* tetragonal CaCoC [No. 131]: r2SCAN meta-GGA density 3.85 g cm⁻³, decomposition energy (negative if stable) 278 meV/atom, total DOS at the Fermi energy 0.23 per eV per atom
* monoclinic AuGaSe<sub>2</sub> [No. 5]: r2SCAN meta-GGA density 7.29 g cm⁻³, decomposition energy (negative if stable) 72 meV/atom, atomisation energy per atom 3.23 eV atom⁻¹